Formula & Symmetry & Functional & Remark & Mixing enthalpy with respect to F222 TiGeSi and F222 ZrGeSi [meV atom⁻¹] \\
\hline
Zr3TiGe4Si4 & C222 & r²SCAN+rVV10+SOC & doubtful: it includes the strain energy of another functional's geometry & 16.00 \\